DFT results

compound & space group & system & functional & remark & silicon–antimony separation for the 4th closest Sb in the combined coordination environment of Si and its unrelaxed site [Å] & Si–Sb bond-stretching force constant (4th closest Sb atom among the neighbours of Si and of its original site) [eV/Å²] \\
\hline
aluminium antimonide & F$\bar{4}$3m & Si$_\text{Al}$ center, q = -1, Si displaced from the lattice site on relaxation, similar to a vacancy–interstitial complex & DFT-PBEsol & from a small supercell, whose images affect the defect strongly & 4.03 & 0.2 \\